Simulation summary

Formula  Space group  Case  Theory  Remark  Result
YNi$_4$Al  Cmmm, #65  -  HSE06  -  near-Fermi-level density of states (DOS, window half-width ≈ 0.4 eV) 0.378 states/eV per atom
chalcopyrite magnesium germanium phosphide  -  Rh-on-Ge substitution (Rh$_\text{Ge}$), 1/8 substitution  mBJ  -  total spin magnetic moment of the cell 1 μ_B; maximum local spin moment 0.342 μ_B
(100) Sr$_2$BeP$_2$ surface  Cmc2$_1$, #36  7.9 Å slab  HSEsol+SOC  -  computed band gap 1.50 eV
CoNiCuAl$_2$  P3m1, #156  neutral Co self-interstitial (Co$_\text{i}$), 30-atom host supercell  r2SCAN  -  largest displacement of a host atom 0.241 angstrom
ZnHg$_2$BiI$_3$  Pm, #6  -  r2SCAN  -  computed band gap 0.00 eV
(101) Ti$_4$FeRh surface  P4/mmm, #123  5.7 Å slab  HSE06  -  computed band gap 0.00 eV
NaLiMnBr$_2$Cl$_2$  Pm, #6  -  r2SCAN+SOC  doubtful  electron effective mass 2.07 m0
SnGe11  Pm  -  GFN1-xTB (tight binding)  -  near-Fermi-level density of states (DOS, window half-width ≈ 0.4 eV) 0.075 states/eV per atom
InAl$_3$As$_2$Sb$_2$  Cm, #8  Ga-on-In substitution (Ga$_\text{In}$), 1/4 substitution  r2SCAN  -  energy of substitution -0.09 eV
Ti4AlC3  P63/mmc  B substituting for C (site 1 of 2), 5.56% B  r2SCAN+D3(BJ)  -  near-Fermi-level density of states (DOS, window half-width ≈ 0.4 eV) 0.271 states/eV per atom
ReMoAu$_{10}$  Imm2, #44  -  HSE06  doubtful  formation enthalpy 0.33 eV/atom
Ti2MoNi  P4/mmm  (110) surface, 8.7 Å film  r2SCAN  -  surface formation energy 2.25 J/m²
(110) Ba$_5$Ga surface  P4/mmm, #123  5.8 Å slab  HSE06  -  work function 2.34 eV
Ta$_2$W$_3$Mo$_4$  P$\bar{3}$m1, #164  -  r2SCAN  -  lattice constant a 4.489 angstrom; cell length c 8.323 angstrom; mass per unit volume 14.83 g/cm^3; ⟨d$_{NN}$⟩ 2.729 angstrom; smallest interatomic separation 2.703 angstrom
In$_2$GaAlSb$_4$  P$\bar{4}$m2, #115  neutral Al antisite on the Ga site (Al$_\text{Ga}$), 32 atoms per supercell, pure elements as reference  PET-OMat-S (machine-learned potential)  -  ΔE$_f$ -0.02 eV
Ti$_2$Pd  Fmmm, #69  -  optB88-vdW  -  computed band gap 0.00 eV